Compound	Symmetry	Case	Functional	Result
Sc4FeAl3	P4/mmm	(110) surface, 11.3 Å film	LDA	calculated VBM–CBM gap 0.00 eV
PtPd2Au	C2/m	(11-20) surface, 6.9 Å film	HSE06	calculated VBM–CBM gap 0.00 eV
Ag2 Mg5 Zn1	Pbam, orthorhombic	neutral V_Mg (next to 4 Ag, 8 Mg and 2 Zn), 32-atom supercell, referenced to the pure elements	PET-OMAD-S (machine-learned potential)	E_form 0.57 eV
InGaS2	P63mc	-	r²SCAN+D4	calculated VBM–CBM gap 1.49 eV
Fe1 Ga1 Pt3 (100)	C2/c, monoclinic	4.4-Å-thick slab	r²SCAN	calculated VBM–CBM gap 0.00 eV
O4 Ti1 Zn2	P4_322, tetragonal	Mn_Zn (4-fold site), 1-in-8 replacement	PBEsol+U	net spin magnetisation per cell 5 μ_B; largest local spin magnetic moment μ_spin 4.573 μ_B
Ba2 N4 Sc1	I4/mmm, tetragonal	-	LDA	N(E) within ~0.4 eV of EF 1.018 states/eV per atom
S1 Se5 Ti2	Pm, monoclinic	-	rev-vdW-DF2	calculated VBM–CBM gap 0.00 eV
C4 Mo1 Ti3 (11-20)	R-3m, rhombohedral	7.6-Å-thick slab	HSEsol	E_vac − EF 4.12 eV
Ca1 Sr4 Te5	I4/mmm, tetragonal	-	N12	hole effective mass mh* harmonically averaged over directions 0.341 m₀
MgYCu	P-62m	-	r²SCAN	formation energy -0.22 eV per atom
Ba2TiSe4	P21/m	neutral Se vacancy (site 2 of 3), 28-atom cell	r²SCAN+D3(BJ)-ATM	calculated maximum bandgap in the neighbourhood of the Fermi energy 1.219 eV; calculated ε(lowest unoccupied) − ε(highest occupied) 0.321 eV